DFT results

At the r2SCAN+rVV10 level, Rb₂Ag₂USe₄ (C2/m) shows an electric field gradient Vzz at Rb of -2.21 ×10²¹ V/m², an asymmetry parameter of the electric field gradient at Rb of 0.05, a size of the Rb NMR quadrupolar coupling CQ of 7.12 MHz, a position of the highest-frequency peak in the rubidium NQR spectrum of 3.56 MHz, an electric field gradient Vzz at Ag of -1.09 ×10²¹ V/m² and an asymmetry parameter of the electric field gradient at Ag of 0.87.
According to r2SCAN+rVV10, C₂₁H₁₆O (P-1) has an electric field gradient Vzz at O of 14.5 ×10²¹ V/m², an asymmetry parameter of the electric field gradient at O of 0.40, a size of the O NMR quadrupolar coupling CQ of 8.97 MHz and a position of the highest-frequency peak in the oxygen NQR spectrum of 2.61 MHz.
According to r2SCAN, Co₂Zn (I4/mmm) has an electric field gradient Vzz at Co of -1.43 ×10²¹ V/m², an asymmetry parameter of the electric field gradient at Co of 0.00, a size of the Co NMR quadrupolar coupling CQ of 14.5 MHz, a position of the highest-frequency peak in the cobalt NQR spectrum of 3.10 MHz, an electric field gradient Vzz at Zn of -2.00 ×10²¹ V/m² and an asymmetry parameter of the electric field gradient at Zn of 0.00.
According to r2SCAN, Sr₂HoReO₆ (Fm-3m) has an electric field gradient Vzz at Sr of 0.02 ×10²¹ V/m², an electric field gradient Vzz at O of 1.22 ×10²¹ V/m², an asymmetry parameter of the electric field gradient at O of 0.00, a size of the O NMR quadrupolar coupling CQ of 0.752 MHz and a position of the highest-frequency peak in the oxygen NQR spectrum of 0.226 MHz.
According to r2SCAN+U, AgCdPuO₅ (C2/c) has an electric field gradient Vzz at Ag of -12.0 ×10²¹ V/m², an asymmetry parameter of the electric field gradient at Ag of 0.65, an electric field gradient Vzz at Cd of -15.8 ×10²¹ V/m² and an asymmetry parameter of the electric field gradient at Cd of 0.28.
At the r2SCAN level, La₃Si₂ (Immm) shows an electric field gradient Vzz at Si of -2.77 ×10²¹ V/m² and an asymmetry parameter of the electric field gradient at Si of 0.36.
According to r2SCAN, Ti4GeSiC2 (P-6m2) has an electric field gradient Vzz at Ge of -21.4 ×10²¹ V/m², an asymmetry parameter of the electric field gradient at Ge of 0.00, a size of the Ge NMR quadrupolar coupling CQ of 101 MHz, a position of the highest-frequency peak in the germanium NQR spectrum of 16.9 MHz, an electric field gradient Vzz at Si of -8.52 ×10²¹ V/m² and an asymmetry parameter of the electric field gradient at Si of 0.00.
According to r2SCAN, Ti₃PdC (Imma) has an electric field gradient Vzz at Pd of -5.16 ×10²¹ V/m², an asymmetry parameter of the electric field gradient at Pd of 0.77, a size of the Pd NMR quadrupolar coupling CQ of 82.4 MHz, a position of the highest-frequency peak in the palladium NQR spectrum of 22.6 MHz, an electric field gradient Vzz at C of -0.15 ×10²¹ V/m² and an asymmetry parameter of the electric field gradient at C of 0.43.
According to r2SCAN+rVV10, CsLiIn₂I₈ (P-3) has an electric field gradient Vzz at Cs of 0.03 ×10²¹ V/m², an asymmetry parameter of the electric field gradient at Cs of 0.00, a size of the Cs NMR quadrupolar coupling CQ of 0.0025 MHz, a position of the highest-frequency peak in the cesium NQR spectrum of 0.0005 MHz, an electric field gradient Vzz at Li of 0.00 ×10²¹ V/m² and an electric field gradient Vzz at In of -0.32 ×10²¹ V/m².
According to r2SCAN+rVV10, Pb₂CdO₂Cl₂ (C2/m) has an electric field gradient Vzz at Pb of 35.1 ×10²¹ V/m², an asymmetry parameter of the electric field gradient at Pb of 0.95, an electric field gradient Vzz at Cd of -19.7 ×10²¹ V/m², an asymmetry parameter of the electric field gradient at Cd of 0.07, an electric field gradient Vzz at O of -1.31 ×10²¹ V/m² and an asymmetry parameter of the electric field gradient at O of 0.71.
According to r2SCAN+rVV10, RbGaPaCl6 (P-31c) has an electric field gradient Vzz at Rb of 2.24 ×10²¹ V/m², an asymmetry parameter of the electric field gradient at Rb of 0.00, a size of the Rb NMR quadrupolar coupling CQ of 7.24 MHz, a position of the highest-frequency peak in the rubidium NQR spectrum of 3.62 MHz, an electric field gradient Vzz at Ga of 1.44 ×10²¹ V/m² and an asymmetry parameter of the electric field gradient at Ga of 0.00.
At the r2SCAN level, Ca₂Sc₂Si₂O (I4/mmm) shows an electric field gradient Vzz at Ca of 0.21 ×10²¹ V/m², an asymmetry parameter of the electric field gradient at Ca of 0.00, a size of the Ca NMR quadrupolar coupling CQ of 0.207 MHz, a position of the highest-frequency peak in the calcium NQR spectrum of 0.044 MHz, an electric field gradient Vzz at Sc of -2.39 ×10²¹ V/m² and an asymmetry parameter of the electric field gradient at Sc of 0.56.
At the r2SCAN level, Ti₃Nb₃Ge₂Si (P-62m) shows an electric field gradient Vzz at Ti of -1.38 ×10²¹ V/m², an asymmetry parameter of the electric field gradient at Ti of 0.30, a size of the Ti NMR quadrupolar coupling CQ of 8.27 MHz, a position of the highest-frequency peak in the titanium NQR spectrum of 1.76 MHz, an electric field gradient Vzz at Nb of -4.34 ×10²¹ V/m² and an asymmetry parameter of the electric field gradient at Nb of 0.70.
At the r2SCAN+rVV10 level, Bi₂OS₂ (P4/nmm) shows an electric field gradient Vzz at O of -0.99 ×10²¹ V/m², an asymmetry parameter of the electric field gradient at O of 0.00, a size of the O NMR quadrupolar coupling CQ of 0.612 MHz and a position of the highest-frequency peak in the oxygen NQR spectrum of 0.183 MHz.
At the r2SCAN+U level, Ca₃FeAlSi₃O₁₂ (Ia-3) shows an electric field gradient Vzz at Al of 0.79 ×10²¹ V/m², an asymmetry parameter of the electric field gradient at Al of 0.00, a size of the Al NMR quadrupolar coupling CQ of 2.82 MHz, a position of the highest-frequency peak in the aluminum NQR spectrum of 0.845 MHz, an electric field gradient Vzz at Si of -1.47 ×10²¹ V/m² and an asymmetry parameter of the electric field gradient at Si of 0.90.
At the r2SCAN+rVV10 level, α-Cs₃Sb₂Cl₉ (P-3m1) shows an electric field gradient Vzz at Sb of -5.43 ×10²¹ V/m², an asymmetry parameter of the electric field gradient at Sb of 0.00, a size of the Sb NMR quadrupolar coupling CQ of 71.3 MHz and a position of the highest-frequency peak in the antimony NQR spectrum of 21.4 MHz.